First-principles data

Calculations on BaBi<sub>2</sub>O<sub>6</sub>Pd (R3) with r2SCAN yield a lowest optical phonon frequency at Γ (imaginary shown as negative) of 91.98 cm-1, a ⟨ε<sub>∞</sub>⟩ of 7.007 and a directionally averaged long-wavelength refractive index of 2.647.
With r2SCAN+D3(BJ)-ATM, we obtain for orthorhombic LaYO3 (Pnma) a lowest optical phonon frequency at Γ (imaginary shown as negative) of 65.94 cm-1, a ⟨ε<sub>∞</sub>⟩ of 4.252 and a directionally averaged long-wavelength refractive index of 2.062.